First-principles data

Q: What does HSE give for the (100) surface plane of As$_{2}$CaO$_{8}$V (C2/m) (4.0 Å film)?
A: The highest spin moment of any atom is 0.124 μB.

Q: What does HSE give for a 2D sheet of MnS$_{6}$Te$_{2}$ (C2/m) (2 layers)?
A: The highest spin moment of any atom is 3.414 μB.

Task: estimate the GGA-PBEsol result for a neutral Cr vacancy defect (Vac$_{Cr}$) in CrFeGeRu (R3m) (32-atom cell).
Answer: highest spin moment of any atom 1.759 μB

Task: estimate the GGA-PBEsol result for the (010) surface plane of FeO$_{6}$Ta$_{2}$ (C2/m) (3.8 Å film).
Answer: highest spin moment of any atom 3.302 μB